The recoil ejection of OH from the surface of hydroxylated α-Al2O3(1-102), with 4.1 terminal OH and 4.1 bridging OH per nm² (kick along the outward normal to the group OH as a whole, which has 1 O-Al bond to the surface and whose O lies 0.75 Å below the highest atom, 1.22 nm² cell at 0 K) was studied in PBEsol on r2SCAN geometries (remark: not checked against measurements), where its unrelaxed binding energy of OH (cost of removal as a neutral unit, all atoms fixed) equals 6.40 eV.
dissociative electron attachment to gas-phase Si(O)HBr yielding O⁻ and SiHBr was studied in PBE0-D3(BJ)//ωB97X-D3(BJ) (remark: not checked against measurements), where its 0 K thermochemical threshold energy equals 4.51 eV.
A Zn atom (with a share of the trapped electrons; neighbours O at 1.93, 1.94 and 2.15 Å; nearest metal In at 2.64 Å; 1.76 Å from the defect) at an O vacancy holding one H (charge -1; as H on metal; the missing O was bonded to 2 In, 1 Ga and 1 Zn; nearest metals Zn at 1.8 Å, In at 1.8 Å, Zn at 2.5 Å, In at 2.7 Å and In at 3.5 Å) in amorphous multicomponent oxide with In, Ga and Zn cations in a mole ratio of 4:1:1 was studied in LAK ΔSCF on r2SCAN geometries (remark: not checked against measurements; a learned potential made the glass; it may ionize in a larger cell; metals trap two of the electrons, and in HSE06 such forms are almost never as stable as charge +1; without the cell's charged background, about 0.2 eV higher per unit of positive charge), where its Zn 2p core-level shift (CLS) from the mean Zn binding energy in the pristine film equals -0.29 eV.
atomic Cl adsorbed on diamond(100)-(2×1), with one H on each dimer atom (surface coverage 0.99 /nm²) was studied in r2SCAN+rVV10 (remark: the gap nearly closes, so it's sensitive to the cell and method), where its min. d(Cl–H), adsorbate Cl to surface H equals 1.94 Å.